First-principles data

VMn$_{2}$Zn (P4/mmm) by r2SCAN -> unscreened plasma energy of free electrons 2.91 eV, least unscreened plasma energy over polarisations 0.53 eV, lowest plasmon 14.24 eV, sunlight absorbed by an opaque piece 50 %, daylight through a 10 nm film 18 %, width of hyperbolic range 0.15 eV
Sc4C2SbSe (P-6m2) by r2SCAN -> unscreened plasma energy of free electrons 3.32 eV, least unscreened plasma energy over polarisations 0.56 eV, lowest plasmon 17.44 eV, sunlight absorbed by an opaque piece 54 %, daylight through a 10 nm film 30 %, width of hyperbolic range 0.11 eV
NiAuAl2 (P4/mmm) by r2SCAN -> unscreened plasma energy of free electrons 7.09 eV, least unscreened plasma energy over polarisations 6.90 eV, lowest plasmon 17.30 eV, plasmonic quality −ε1/ε2 at 633 nm 0.39, sunlight absorbed by an opaque piece 33 %, daylight through a 10 nm film 20 %
ScZrSeS (R3m) by r2SCAN -> unscreened plasma energy of free electrons 3.83 eV, least unscreened plasma energy over polarisations 3.48 eV, lowest plasmon 19.79 eV, plasmonic quality −ε1/ε2 at 633 nm 0.23, sunlight absorbed by an opaque piece 45 %, daylight through a 10 nm film 34 %
YPt$_{4}$Ga (Cmcm) by r2SCAN -> unscreened plasma energy of free electrons 3.63 eV, least unscreened plasma energy over polarisations 2.21 eV, lowest plasmon 13.05 eV, plasmonic quality −ε1/ε2 at 633 nm 0.11, sunlight absorbed by an opaque piece 38 %, daylight through a 10 nm film 18 %
Ti$_{4}$ON$_{3}$ (Pm$\bar{3}$m) by r2SCAN -> unscreened plasma energy of free electrons 7.65 eV, lowest plasmon 3.18 eV, width of clear window above plasmon 0.00 eV, plasmonic quality −ε1/ε2 at 633 nm 3.6, sunlight absorbed by an opaque piece 18 %, daylight through a 10 nm film 60 %
Ba$_{2}$Au$_{4}$ZnIn$_{3}$ (P$\bar{4}$m2) by r2SCAN -> unscreened plasma energy of free electrons 4.24 eV, least unscreened plasma energy over polarisations 3.89 eV, lowest plasmon 8.19 eV, plasmonic quality −ε1/ε2 at 633 nm 0.69, sunlight absorbed by an opaque piece 34 %, daylight through a 10 nm film 27 %
NbWMo (C2/m) by r2SCAN -> unscreened plasma energy of free electrons 7.27 eV, least unscreened plasma energy over polarisations 7.16 eV, lowest plasmon 10.72 eV, plasmonic quality −ε1/ε2 at 633 nm 0.10, sunlight absorbed by an opaque piece 34 %, daylight through a 10 nm film 17 %
Zr2VPtN (P4/mmm) by r2SCAN -> unscreened plasma energy of free electrons 3.00 eV, least unscreened plasma energy over polarisations 1.13 eV, lowest plasmon 13.11 eV, sunlight absorbed by an opaque piece 47 %, daylight through a 10 nm film 21 %, width of hyperbolic range 0.00 eV
W$_{2}$RhPt (Pmm2) by r2SCAN -> unscreened plasma energy of free electrons 5.73 eV, least unscreened plasma energy over polarisations 4.37 eV, lowest plasmon 14.23 eV, sunlight absorbed by an opaque piece 40 %, daylight through a 10 nm film 18 %, width of hyperbolic range 0.00 eV
Ba$_{2}$Sn$_{3}$Ge (Pmm2) by r2SCAN -> unscreened plasma energy of free electrons 3.94 eV, least unscreened plasma energy over polarisations 2.98 eV, lowest plasmon 10.54 eV, sunlight absorbed by an opaque piece 49 %, daylight through a 10 nm film 33 %, width of hyperbolic range 0.00 eV
Ni$_{5}$CuAl$_{2}$ (I4/mmm) by r2SCAN -> unscreened plasma energy of free electrons 3.89 eV, least unscreened plasma energy over polarisations 3.73 eV, lowest plasmon 19.17 eV, plasmonic quality −ε1/ε2 at 633 nm 0.46, sunlight absorbed by an opaque piece 35 %, daylight through a 10 nm film 22 %
Ba$_{3}$Rh$_{4}$Ga$_{4}$ (I$\bar{4}$3m) by r2SCAN -> unscreened plasma energy of free electrons 3.01 eV, lowest plasmon 10.74 eV, plasmonic quality −ε1/ε2 at 633 nm 0.41, sunlight absorbed by an opaque piece 46 %, daylight through a 10 nm film 40 %, mean interband ε2 from 800 to 2500 nm 31
Cs$_{2}$KAg$_{2}$Br$_{7}$ (I4/mmm) by r2SCAN+rVV10 -> unscreened plasma energy of free electrons 2.32 eV, least unscreened plasma energy over polarisations 0.22 eV, lowest plasmon 1.61 eV, width of clear window above plasmon 0.00 eV, plasmonic quality −ε1/ε2 at 633 nm 0.05, sunlight absorbed by an opaque piece 69 %
Mg2Ga (Cmcm) by r2SCAN -> unscreened plasma energy of free electrons 6.79 eV, least unscreened plasma energy over polarisations 5.22 eV, lowest plasmon 12.46 eV, plasmonic quality −ε1/ε2 at 633 nm 1.1, sunlight absorbed by an opaque piece 19 %, daylight through a 10 nm film 12 %
Pd$_{8}$Al$_{2}$Sb (Imm2) by r2SCAN -> unscreened plasma energy of free electrons 4.76 eV, least unscreened plasma energy over polarisations 4.52 eV, plasmonic quality −ε1/ε2 at 633 nm 0.20, sunlight absorbed by an opaque piece 37 %, daylight through a 10 nm film 27 %, width of hyperbolic range 0.00 eV